Computed values

Si3As4O12 (space group C2), (20-3) face; r2SCAN+rVV10; surface energy: 0.8 J/m²
Sc8MgRu12Sn3 (space group I4/mmm), (102) face; r2SCAN meta-GGA; surface energy: 2.1 J/m²